Computed values

Calculations on an added S atom (bonded to 3 O at 1.50 to 1.51 Å and 1 In at 2.68 Å; 2.2 Å into the amorphous HfO2 from the interface) at an O vacancy with added S (charge +6; 2.2 Å into the amorphous HfO2 from the interface) in a stack of amorphous HfO2 on amorphous In2O3 with DFT-HSE06 (remark: one small model of the interface; includes a wider rearrangement of the stack) yield an intrinsic-atomic-orbital (IAO) charge of S (ground state) of 1.81 e.